First-principles data

Al3Ga2InAs6 (P1), point defect In_Al× (site 3 of 3), 24-atom cell, μi = μi(pure element)
functional: MACE-MPA-0+D3(BJ) (machine-learned potential)
formation energy: 0.70 eV

GaInSc3N5 (R3m)
functional: LDA
static dielectric constant: 43.6